First-principles data

| crystal | space group | method | magnetic moment [μB per atom] |
|---|---|---|---|
| TiNb2C2 | R-3m, rhombohedral | DFT-r2SCAN | 0.0 |